Calculations on a sheet of CdI2-type VBr2 (P-3m1) (1 layer) with GW (G₀W₀@r2SCAN) (remark: not the ground state) yield a calculated band gap of 4.7 eV.
With HISS, we obtain for ordered Mg$_{0.4}$Zn$_{0.6}$S$_{0.2}$Se$_{0.8}$(010) surface (Imm2) (8.1-Å-thick slab) a calculated band gap of 3.6 eV.
Calculations on LaPtAuSi2 (P4/nmm) with HISS+SOC yield a calculated band gap of 0.0 eV.
With HSE, we obtain for YAlCO(11-20) surface (R-3m) (8.6-Å-thick slab) a calculated band gap of 1.5 eV.
With HSE12s, we obtain for Mn$_{3}$Ga(10-10) surface (P6$_{3}$/mmc) (8.8-Å-thick slab) (remark: not the ground state) a calculated band gap of 0.0 eV. Measurements on bulk Mn3Ga (tetragonal DO22, I4/mmm) find a band gap of 0 eV (a metal, no gap).
With HSE, we obtain for SrSnZnSb$_{2}$ (Cmc2$_{1}$) a calculated band gap of 0.0 eV.
With mTASK, we obtain for a nanosheet of ordered PtS$_{0.75}$Se$_{1.25}$ (Cm) (1L) a calculated band gap of 2.1 eV.
Calculations on YCoSn(100) surface (Pnma) (3.6-Å-thick slab) with EV93 (remark: doubtful: the gap is so narrow that the bands may be crossed or inverted) yield a calculated band gap of 0.0 eV.
With HSEsol, we obtain for Cu$_{2}$RhSe$_{4}$ (P2/m) a calculated band gap of 0.0 eV.
Calculations on Ta$_{3}$Ge$_{2}$(100) surface (P4/mbm) (13.6-Å-thick slab) with HSE03 yield a calculated band gap of 0.0 eV.
Calculations on a (001) thin film of ScTiIr (~8 Å thick, indexed on the ordered crystal's axes, outermost Sc replaced by Zr) with HSEsol yield a calculated band gap of 0.0 eV.
With HSE12, we obtain for SrIn$_{2}$I$_{4}$(100) surface (C2/m) (18.2-Å-thick slab) a calculated band gap of 3.3 eV.
Calculations on HgTlCl (P4/nmm) with HSE12 yield a calculated band gap of 0.0 eV.
Calculations on a (100) thin film of Fe$_{2}$Pd$_{3}$Ni (t$_{film}$ ≈ 12 Å, surface ∥ parent {112}_tet, Mn replacing the outermost Fe) with HSE yield a calculated band gap of 0.0 eV.
Calculations on RhBiSe(001) surface (P2$_{1}$3) (9.4-Å-thick slab) with r²SCAN (remark: doubtful: the gap is so narrow that the bands may be crossed or inverted) yield a calculated band gap of 0.0 eV.
Calculations on Sc$_{3}$AuO$_{6}$(100) surface (P-1) (6.4-Å-thick slab) with MS-B86bl yield a calculated band gap of 2.6 eV.
Calculations on a nanosheet of YFBr$_{2}$ (Immm) (1L) with rev-vdW-DF2 yield a calculated band gap of 3.6 eV.
Calculations on a sheet of InGaSe2 (P3m1) (1 layer) with HSE06@PBE yield a calculated band gap of 2.3 eV.
With LDA, we obtain for CoSn$_{4}$(010) surface (Ccce) (17.2-Å-thick slab) a calculated band gap of 0.0 eV.
Calculations on Zr$_{3}$CAs(110) surface (Cmcm) (6.6-Å-thick slab) with r²SCAN yield a calculated band gap of 0.0 eV.
Calculations on a (010) thin film of Y$_{3}$Si (roughly 14 Å in thickness, outermost Y sites occupied by La) with HSE yield a calculated band gap of 0.0 eV.
Calculations on HfZr$_{2}$CoNi$_{2}$Al$_{3}$ (Amm2) with BLYP yield a calculated band gap of 0.0 eV.
Calculations on LaRhSi (P2$_{1}$3) with HSE yield a calculated band gap of 0.0 eV. In the lab, LaRhSi (P213) shows a band gap of 0 eV (cubic, a metal, no gap).
With HSEsol, we obtain for MnFeS2 (P-4m2) a calculated band gap of 0.0 eV.